Q: What does DFT-LDA give for the 2H-carborundum (10-10) surface (film thickness: 8.0 Å, termination: H)?
A: The excess energy per unit surface area vs. the bulk and free H2 molecules is -0.106 J m-2.